{"compound": "C15H12N2O", "space_group": "P2_1", "method": "r²SCAN+rVV10", "energy of formation [eV/atom]": -0.1}
{"compound": "LaPd2Ga4", "space_group": "Pnma", "method": "r2SCAN meta-GGA", "energy of formation [eV/atom]": -0.7}
{"compound": "CuO2Se2Sr2Zn", "space_group": "P3m1", "method": "r2SCAN meta-GGA", "energy of formation [eV/atom]": -1.8}
{"compound": "Cm5O4(SeO3)2Br3", "space_group": "C2/m", "method": "r2SCAN meta-GGA", "energy of formation [eV/atom]": -2.6}